ωB97X-D3(BJ) run on gas-phase silylation Rh(hfac)(CO)2 + Si2H6 → Rh(SiH3)(CO)2 + SiH3OC(CF3)(CHC(CF3)(O)), hfac: hexafluoroacetylacetonate finished: length of the newly formed Rh–Si bond in the first product = 2.29 angstrom, Rh-Si Mayer BO (bond formed, product 1) = 1.06, Rh Hirshfeld charge (first product) = 0.07 e, r_Si–O (new bond in product 2) = 1.69 angstrom, Mayer bond order of the new Si-O bond in the second product = 0.99, Hirshfeld charge at the Si center of the second product = 0.40 e
ωB97X-D3(BJ) run on gaseous Rh(SiH3)(CO)2⁻, doublet, anion of: dicarbonyl(silyl)rhodium finished: Rh–Si distance = 2.291 angstrom, centre-to-ligand Rh–C distance = 1.891 angstrom, angle subtended at Rh by two C atoms = 168 °, smallest C–Rh–Si bond angle = 89 °, widest angle at rhodium between Rh–C and Rh–Si bonds = 90 °
ωB97X-D3(BJ) run on gaseous Rh(SiH3)(CO)2⁺, doublet, cation of: dicarbonyl(silyl)rhodium finished: Rh–Si distance = 2.356 angstrom, centre-to-ligand Rh–C distance = 1.996 angstrom, angle subtended at Rh by two C atoms = 173 °, smallest C–Rh–Si bond angle = 86 °, widest angle at rhodium between Rh–C and Rh–Si bonds = 87 °